DFT results

[r2SCAN+D3(BJ)-ATM] ZrS2Br2 [P-1, #2], nanosheet, 1-layer-thick film: electron affinity (EA) = 4.54 eV
[r2SCAN] InCuSrSe3 (010) [P2_1/m, #11], 10.1 Å thin film: electron affinity (EA) = 3.81 eV
[r2SCAN+rVV10] SnFr2I4 (100) [I4/mmm, #139], 9.2 Å thin film: electron affinity (EA) = 3.37 eV
[HSE06] In2S2Se [C2/c], (001) surface, 14.9 Å film: electron affinity (EA) = 5.42 eV
[LDA] V2Ba2O7 (110) [C2/m, #12], 18.5 Å thin film: electron affinity (EA) = 2.58 eV
[LDA] PtSn4S9Se [Cm, #8], nanosheet, 1-layer-thick film (remark: doubtful): electron affinity (EA) = 5.15 eV
[rev-vdW-DF2] BiSb3SeTe5 [Cm, #8], nanosheet, N = 2 layers (remark: doubtful): electron affinity (EA) = 4.54 eV
[HISS+SOC] Cu2BeI4 (101) [I-42m, #121], 5.3 Å thin film: electron affinity (EA) = 2.03 eV
[PBEsol] beta-Co2As2O7 [C2/m], (110) surface, 9.9 Å film (remark: doubtful: the cells may differ in a second way, such as a distortion that only some of them made, so their differences needn't come from the stated change): electron affinity (EA) = 5.60 eV
[PBEsol] ordered Zr0.75Ti0.25S2, nanosheet: electron affinity (EA) = 5.65 eV
[MS0] SnGe5 (001) [P2_1/m, #11], hydrogen-terminated film, 10.1 Å thick: electron affinity (EA) = 4.29 eV
[SCAN] α-Li2O (110), 14.6 Å thin film: electron affinity (EA) = 1.18 eV
[PBEsol] Zn2MgS2Te (100) [Imm2, #44], 6.0 Å thin film: electron affinity (EA) = 3.57 eV
[r2SCAN+rVV10] CoRb3H6 (110) [Fm-3m, #225], 8.9 Å thin film: electron affinity (EA) = 1.57 eV
[r2SCAN] Cd3S2Te (11-20) [P3m1, #156], 10.7 Å thin film: electron affinity (EA) = 4.12 eV
[r2SCAN] KGeF3, film with its surfaces parallel to the (100) planes, slab thickness of about 14 Å, indexed in the ordered cell, K atoms nearest the surface replaced with Cs: electron affinity (EA) = 0.58 eV
[HSE06] HgCd2SSe2 (010) [Cmc2_1, #36], 7.4 Å thin film: electron affinity (EA) = 4.24 eV
[r2SCAN+rVV10] CrLa2O6 (001) [C2/c, #15], 16.0 Å thin film: electron affinity (EA) = 3.18 eV
[r2SCAN+D3(BJ)] ScOCl [Pmmn], sheet, 3 layers: electron affinity (EA) = 3.89 eV
[HISS] CaCO3-IIIb (100) [P-1, #2], 8.7 Å thin film: electron affinity (EA) = 0.77 eV
[PBEsol] Mg2C [Fm-3m], (110) surface, 7.7 Å film: electron affinity (EA) = 3.67 eV
[SCAN] ordered Hf0.5Zr0.5S0.5Se1.5 [Cm, #8], nanosheet, N = 3 layers (remark: doubtful): electron affinity (EA) = 5.19 eV
[r2SCAN+D3(BJ)] NbRhO4 (001) [P2/c, #13], 5.1 Å thin film: electron affinity (EA) = 5.24 eV
[PBEsol] BiLi2CsBr6 (11-20) [R-3, #148], 6.9 Å thin film: electron affinity (EA) = 3.69 eV
[HSE06] KPF6 (11-20) [R-3, #148], 3.7 Å thin film: electron affinity (EA) = 1.28 eV
[TM] NaN3 [R-3m], (11-20) surface, 10.9 Å film (remark: doubtful): electron affinity (EA) = 3.17 eV
[HISS] IrLiCs2Br6 (11-20) [P-3m1, #164], 7.4 Å thin film: electron affinity (EA) = 2.59 eV
[HSE06] Ca2NF (001) [Fd-3m, #227], 4.9 Å thin film: electron affinity (EA) = 1.43 eV
[HSE06] ordered Mg0.2Zn0.8S0.6Te0.4 (11-20) [R3m, #160], 6.0 Å thin film: electron affinity (EA) = 3.12 eV
[r2SCAN+D3(BJ)-ATM] CsSbF4 (100) [C2, #5], 3.8 Å thin film: electron affinity (EA) = 2.33 eV
[HSE12s] AuLaSTe [R-3m, #166], nanosheet, N = 2 layers (remark: doubtful): electron affinity (EA) = 4.87 eV
[rVV10] TlGeF2Br [P21/m], sheet, 1 layer (remark: doubtful: the cell may not be fully relaxed): electron affinity (EA) = 2.99 eV